Computed values

BEEF-vdW gives cubic zinc gallium nitride (Zn₃GaN₄) (P4̄3m) a DOS within ~0.4 eV of EF of 0.659 states/eV per atom, a Voigt–Reuss–Hill shear modulus of 41.70 GPa, a VRH Young's modulus of 113.0 GPa, a frequency of the highest optical mode at Γ in the computed cell of 583.1 cm^-1, an enthalpy of mixing ΔH_mix from the F4̄3m end members ZnN and GaN of 3.572 meV/atom and a Poisson's ratio (Hill) of 0.355. DFT-PBEsol predicts that YWO4 (C2/c) has a DOS within ~0.4 eV of EF of 0.458 states/eV per atom. SOGGA predicts that cubic Ni-In-Sn compound Ni₄In₅Sn₃ (P4̄3m) has a DOS within ~0.4 eV of EF of 0.357 states/eV per atom. vdW-DF-cx gives tetragonal ordered ScIn₀.₅Al₀.₅ (P4/mmm) a DOS within ~0.4 eV of EF of 0.836 states/eV per atom. DFT-HSE06 predicts that orthorhombic nickel palladium oxide (NiPd₂O₄) (Cmmm) (remark: doubtful: it relaxed to a cell whose proportions differ from the given one's by over 8%) has a DOS within ~0.4 eV of EF of 0.377 states/eV per atom, a frequency of the highest optical mode at Γ in the computed cell of 599.0 cm^-1 and an enthalpy of mixing ΔH_mix from the Cmmm end members Ni₃O₄ and Pd₃O₄ of -32.90 meV/atom. LAK predicts that tetragonal ordered Hf₁.₅Zr₀.₅Rh (P4mm) has a DOS within ~0.4 eV of EF of 0.677 states/eV per atom. AM05 gives monoclinic RuSrO₄F (C2/m) a DOS within ~0.4 eV of EF of 0.519 states/eV per atom, a spin polarization near the Fermi level of 39.28 % and a largest local magnetic moment (spin contribution) of 0.498 Bohr magnetons. DFT-PBEsol predicts that Ba6Sr2CaZn3 (Cmm2) (remark: doubtful: it relaxed to a cell whose proportions differ from the given one's by over 8%) has a DOS within ~0.4 eV of EF of 1.174 states/eV per atom, a Voigt–Reuss–Hill shear modulus of 10.52 GPa, a VRH Young's modulus of 25.41 GPa, a frequency of the highest optical mode at Γ in the computed cell of 134.5 cm^-1, an enthalpy of mixing ΔH_mix from the P4mm end members Ba₂SrZn and Ba₂CaZn of 1.418 meV/atom and a Poisson's ratio (Hill) of 0.207. SCAN predicts that MgYAu2 (P4/mmm) has a DOS within ~0.4 eV of EF of 0.441 states/eV per atom. HISS+SOC predicts that monoclinic ordered BaZn₀.₅Cd₁.₅AlSi (C2) has a DOS within ~0.4 eV of EF of 0.241 states/eV per atom. optB88-vdW gives cubic tungsten dioxide (Fm3̄m) a DOS within ~0.4 eV of EF of 1.308 states/eV per atom. optB88-vdW gives orthorhombic Hf-In compound Hf₄In (Immm) a DOS within ~0.4 eV of EF of 1.055 states/eV per atom. HLE17 predicts that cubic Ru-Ir-Ga compound RuIr₃Ga₄ (Im3̄m) has a DOS within ~0.4 eV of EF of 0.222 states/eV per atom. DFT-PBEsol gives Hf4AgCu (P4/mmm) a DOS within ~0.4 eV of EF of 0.576 states/eV per atom. rMS-RPBEl predicts that orthorhombic Sr-Cd-In-Sn compound SrCd₂InSn (Fmm2) has a DOS within ~0.4 eV of EF of 0.255 states/eV per atom. DFT-r2SCAN predicts that Ta2NbCo6Ga3 (Immm) has a DOS within ~0.4 eV of EF of 0.232 states/eV per atom, a spin polarization near the Fermi level of 83.89 %, a frequency of the highest optical mode at Γ in the computed cell of 254.6 cm^-1, a largest local magnetic moment (spin contribution) of 1.172 Bohr magnetons and an enthalpy of mixing ΔH_mix from the Fm3̄m end members TaCo₂Ga and NbCo₂Ga of -0.219 meV/atom.